{"formula": "antifluorite lithium telluride", "sg": "Fm3̄m", "case": "+2.25% strain applied along the [001] axis", "observed": "unstrained Li2Te (fluorite, Fm-3m): density = 3.39 g/cm³ (X-ray)", "xc": "DFT-PBE", "density [g/cm3]": 3.361, "⟨d_NN⟩ [Å]": 2.832, "d_min(Li–first shell) [Å]": 2.832, "longest Li–X distance (X = first-shell neighbor) [Å]": 2.832, "strain averaged over the two transverse directions [%]": -0.548}